DFT results

When MgCd2CuO4 (space group Cmmm) is calculated with r²SCAN (remark: doubtful: the cell and its end members may not have kept one structure), the E_mix (ref. MgCd3O4 and MgCu3O4, both Cmmm) is 51.89 meV atom⁻¹.